We ran optB88-vdW//rev-vdW-DF2 on Ir(hfac)(CO)2 adsorbed on Ir(111) precovered with 11.2 Al per nm² (1.61 nm² cell, hfac: hexafluoroacetylacetonate) (remark: the same calculation in rev-vdW-DF2 missed its lab check on clean surfaces; the surface itself rearranges; it may split as it lands; the search may have missed a lower arrangement of the layer; it binds differently on the clean surface) and found that its change in E_ads with respect to the pristine surface (positive = less strongly bound) is -3.12 eV.

We ran RPBE//rev-vdW-DF2 on (CH3)2NNH2 adsorbed on the Ru(0001) surface precovered with 9.8 × 10^14 NH/cm² (1.02 nm² cell) (remark: the same calculation in rev-vdW-DF2 missed its lab check on clean surfaces; it binds differently on the clean surface) and found that its change in E_ads with respect to the pristine surface (positive = less strongly bound) is 0.51 eV.